First-principles data

Calculations on a 6-atom Ta cluster on monolayer MoSe2 (lowest form found, unreacted with the surface) with r2SCAN+rVV10 (remark: this method missed its lab check; a larger cell may hold a lower, longer shape; rests on an intact structure that is metastable against reacting with the surface) yield a ΔE for detaching one adatom to infinite separation on the surface of 4.63 eV.
Calculations on Rh_5 cluster on TiN(111) with NH at 100% of the next-layer N sites (lowest form found, unreacted with the surface) with RPBE (remark: the same calculation in r2SCAN+rVV10 missed its lab check; a much lower form counts as reacted only by a slightly stretched bond; rests on an intact structure that is metastable against reacting with the surface; an idealized termination) yield a ΔE for detaching one adatom to infinite separation on the surface of 1.52 eV.